Calculations on atomic selenium adsorbed on the (111) surface of Cu (space group Fm3̄m) (unreconstructed, with the B step (close-packed, with a triangular microfacet), on the vicinal (332) surface with terraces 11.7 Å wide, one Se per 7.6 Å of step, with Se at the step, bonded to 2 Cu of the step's edge, 1 Cu of the step's foot and 2 Cu of the terrace) with RPBE on rescaled PBEsol geometries (remark: not checked against measurements) yield an E − E(most stable terrace site) of -0.22 eV.
Calculations on an In atom (neighbours O at 2.08, 2.12, 2.13, 2.15 and 2.25 Å; nearest metal Zn at 2.95 Å; 6.61 Å from the defect) at an O vacancy holding one H (charge 0; as H on metal; the missing O was bonded to 1 In, 1 Ga and 1 Zn; nearest metals Zn at 1.8 Å, In at 2.4 Å, Ga at 2.8 Å, In at 3.2 Å and Zn at 3.4 Å) in amorphous InGaZnO4 of low density (5.53 g/cm³) with LAK on r2SCAN geometries (remark: a learned potential made the glass; it may ionize in a larger cell; this form is never the stable one in HSE06) yield a s contribution to the local spin moment in the PAW sphere of 0.002 electrons, an on-site p spin magnetisation within the PAW radius of 0.000 electrons and a d contribution to the atomic spin moment inside the PAW sphere of 0.000 electrons.